Computed values

crystal	space group	functional	lowest optical phonon at the zone centre (negative if imaginary) [cm⁻¹]
intermetallic MgAu2ZnIn	#156	PBEsol	60.56